DFT results

Formula & Symmetry & Theory & Result \\
\hline
Hf4RuHg & P4/mmm & r2SCAN+rVV10 & heat of formation -0.4 eV atom⁻¹ \\
YBiO2S & P3m1 & HSE06+D3 & volume per atom 17 Å^3/atom \\
Pb2CdCl2F4 & I4/mmm & r2SCAN+rVV10 & total magnetic moment per atom 0.0 μ_B/atom \\
BiBr3 & C2/m & HSE06 & theoretical direct band gap 3.49 eV \\